DFT results

## amorphous Ga2O3, Ga atom (with a share of the trapped electrons; neighbours O at 1.97, 1.99, 1.99, 2.11 and 2.24 Å; nearest metal Ga at 2.67 Å; 1.61 Å from the defect) at an O vacancy (charge 0; the missing O was bonded to 3 Ga; nearest metals Ga at 1.5 Å, Ga at 1.6 Å, Ga at 2.2 Å, Ga at 3.4 Å and Ga at 3.5 Å)
HSE06 ΔSCF on r²SCAN geometries results
remark: not checked against measurements; a learned potential made the glass
Ga 2p chemical shift in binding energy, referenced to the average of all Ga sites in the defect-free film: -0.71 eV

## low-density amorphous structure of InGaZnO4 at 4.75 grams per cubic centimetre, Ga atom (neighbours O at 1.83, 1.85 and 1.86 Å; H at 1.60 Å; nearest metal Zn at 3.12 Å; 1.6 Å from the defect) at an O vacancy holding one H (charge +1; as H on metal; the missing O was bonded to 2 In, 1 Ga and 1 Zn; nearest metals Zn at 2.1 Å, Ga at 2.2 Å, In at 2.6 Å, In at 2.7 Å and Ga at 3.3 Å)
LAK ΔSCF on r²SCAN geometries results
remark: not checked against measurements; a learned potential made the glass; without the cell's charged background, about 0.2 eV higher per unit of positive charge
Ga 2p chemical shift in binding energy, referenced to the average of all Ga sites in the defect-free film: -0.08 eV